{"compound": "amorphous InGaZnO4 of low density (5.53 g/cm³)", "system": "O atom (bonded to 1 In and 3 Zn; 3.70 Å from the defect) at interstitial H (charge +1; as a hydroxyl; nearest metals Ga at 2.3 Å, Zn at 2.6 Å, Zn at 2.9 Å, Zn at 3.6 Å and Zn at 3.6 Å)", "method": "LAK on r2SCAN geometries", "remark": "such values missed their lab check; a learned potential made the glass; includes a lasting rearrangement of the glass", "C_Q(¹⁷O) [MHz]": 1.63}